DFT results

magnesium tungsten molybdenum oxide Mg2WMoO8 [C2], spin-paired calculation by r2SCAN -> average volume per atom 12.1 Å³/atom